First-principles data

compound & case & theory & remark & result \\
\hline
diamond cubic Si & complex formed by the oxygen interstitial and the lithium interstitial (O_i–Li_i), charge +1, Cs symmetry, local vibrational mode: the 2nd highest of 4 & PBEsol at r2SCAN's lattice & - & ω_harm (64-site cell, 1 k-point) 578 1/cm \\
SiO2(101) (α-cristobalite, 4.9 single silanols/nm²) & band of the torsion of NH2 bonded to Mo (one mode per cell) at the reacting site after the step O-MoCl4* + NH3 → O-MoCl3(NH2)* + HCl (earlier: MoCl5 binds at O-H and loses Cl as HCl), simulation cell of 1.6 nm² & rev-vdW-DF2 & such values missed their lab check in r2SCAN+rVV10; the product may have lower forms & harmonic wavenumber 468 1/cm \\